According to PBEsol, SnGe₂C (space group R3m) (+2% (0001) biaxial strain, out-of-plane dimension fixed) has a density of states within about 0.2 eV of the Fermi level of 0.074 states/eV per atom, an energy relative to the unstrained cell of 10.16 meV/atom and a mean in-plane stress, positive in tension of 4.048 GPa.
According to r²SCAN, ordered In₀.₅Ga₀.₅Sb (space group P3m1) has an energy of formation of -0.21 eV/atom.
According to r²SCAN, YCo2BSi (space group I4mm) (on the lattice of ScCo2BSi) has a resistivity times mean free path, ρλ (along c) of 7.487 10⁻¹⁶ Ω m².
According to PBEsol+U, VLa₂CdO₆ (space group R-3) has a calculated band gap of 1.51 eV.
According to MACE-MPA-0 (machine-learned potential), Pd₂LaMgSi (space group I-4m2) has an elastic constant C44 of 24.85 GPa, a Poisson's ratio (Hill average) of 0.403, a longitudinal speed of sound in a polycrystal of 3.998 km/s, a transverse speed of sound in a polycrystal of 1.614 km/s and an elastic Debye temperature of 200.1 K.
According to BLYP, Ga₆Cu₂YLa (space group Amm2) (remark: doubtful: it includes the strain energy of another functional's geometry) has an energy of formation of -0.40 eV/atom.
At the r²SCAN level, PdFeOTe (space group P4/nmm) (remark: doubtful: it relaxed to a cell whose proportions differ from the given one's by over 8%) shows a net moment of 1.08 μB/atom.
According to r²SCAN, NaIO₃ (space group Pmn2₁) has a calculated smallest direct gap of 2.868 eV.
At the PBEsol level, GaCu₂Zr (space group P6₃/mmc) shows a phonon-limited resistivity at 300 K of 33.8 μΩ cm.
At the PBEsol level, LiInO2 (space group I-42d) shows an elastic constant C13 of 66.20 GPa, an elastic constant C33 of 116.3 GPa, an elastic constant C44 of 44.71 GPa and a Poisson's ratio (Hill average) of 0.360.
According to sX-LDA, GeSi₂ (space group I4₁/amd) ([100] axis strained uniaxially by -1%) has a calculated band gap of 0.66 eV.
At the HSE06 level, Ga₂ZnSiP₄ (space group I-42m) shows a lattice constant a of 5.436 Å, a lattice constant c of 10.69 Å, a density of 3.751 g/cm³ and a mean distance to the nearest neighbour of 2.299 Å.